At the r2SCAN+rVV10 level, SiMe3(OH) adsorbed on TiN(111), with a full layer of NH in the places of the next N (molecular adsorbate, areal density 1.08 nm⁻²) (remark: an idealized termination) shows an O-H(ads)···N hydrogen bond length (shortest, H···N) of 2.34 Å, a largest change in Si-C bond length on adsorption of 0.013 Å and a largest change in O-H bond length on adsorption of 0.012 Å. At the r2SCAN+rVV10 level, di-sec-butylamine adsorbed on α-cristobalite SiO2(101) with 4.9 single silanols per nm² (coverage 0.61 per nm², intact) shows a shortest O-H···N hydrogen bond length, from surface H to acceptor N of 1.49 Å and a largest change in C-N bond length on adsorption of 0.017 Å. According to r2SCAN+rVV10, XeF2/Si(100)-(2×1) with OH and H on opposite ends of each dimer and every OH on the same side of the row (molecular adsorbate, areal density 0.85 nm⁻²) (remark: at best metastable, as a reacted form is lower in r2SCAN+rVV10) has a shortest O-H···F hydrogen bond length, from surface H to acceptor F of 1.77 Å and a largest change in Xe-F bond length on adsorption of 0.033 Å. According to r2SCAN+rVV10, H2O adsorbed on GaN(0001), with OH on three in four of the top Ga atoms and H2O on the rest (molecular adsorbate, areal density 0.95 nm⁻²) (remark: the slab has an unscreened polarization field; the surface is metastable, as it has a lower form; a bond of the surface opens) has a min. d(H···O), H-bond with surface O-H as the donor of 1.34 Å and a largest change in O-H bond length on adsorption of 0.037 Å.